We ran the Bethe-Salpeter equation for an X-ray absorption spectrum (on r2SCAN's bands) on CsOF₈P (P1̄) (element: O) and found that its BSE-calculated cross-section σ at the first peak of the oxygen K-edge NEXAFS spectrum is 10.3 Mb.

When (NO)(PF₆) (nitrosonium hexafluorophosphate) (P2₁) is calculated with the Bethe-Salpeter equation for an X-ray absorption spectrum (on r2SCAN's bands), the BSE-calculated cross-section σ at the first peak of the oxygen K-edge NEXAFS spectrum is 10.08 Mb.

We ran the Bethe-Salpeter equation for an X-ray absorption spectrum (on r2SCAN's bands) on RuScNOF₆ (Imm2) and found that its BSE-calculated cross-section σ at the first peak of the oxygen K-edge NEXAFS spectrum is 6.80 Mb.

When OF₆C (P2₁) is calculated with the Bethe-Salpeter equation for an X-ray absorption spectrum (on r2SCAN's bands), the BSE-calculated cross-section σ at the first peak of the oxygen K-edge NEXAFS spectrum is 10.6 Mb.

When Bi2OF4 (P21/m) is calculated with the Bethe-Salpeter equation for an X-ray absorption spectrum (on r2SCAN's bands), the BSE-calculated cross-section σ at the first peak of the oxygen K-edge NEXAFS spectrum is 2.28 Mb.

We ran the Bethe-Salpeter equation for an X-ray absorption spectrum (on r2SCAN's bands) on B₃F₁₃O₂ (C2) and found that its BSE-calculated cross-section σ at the first peak of the oxygen K-edge NEXAFS spectrum is 8.60 Mb.

When AlNOF₄ (P2₁) is calculated with the Bethe-Salpeter equation for an X-ray absorption spectrum (on r2SCAN's bands), the BSE-calculated cross-section σ at the first peak of the oxygen K-edge NEXAFS spectrum is 9.15 Mb.

When RuOCl₄ (I4) is calculated with the Bethe-Salpeter equation for an X-ray absorption spectrum (on r2SCAN's bands), the BSE-calculated cross-section σ at the first peak of the oxygen K-edge NEXAFS spectrum is 6.19 Mb.